Computed values

Q: What does r2SCAN give for Co1 Te4 Ti2 in C2/m?
A: The average distance from the Co site to its 6 nearest neighbors is 2.628 angstrom.

Task: estimate the r2SCAN result for CoV3P4 in Pm.
Answer: average distance from the Co site to its 6 nearest neighbors 2.328 angstrom